Calculated properties

Mn5CdS6 [C2/m]; DFT-LDA (remark: not the ground state; doubtful: it includes the strain energy of another functional's geometry); E_f: -0.25 eV per atom
Nb4BPO2 [P-3m1]; DFT (PBE); E_f: -1.07 eV per atom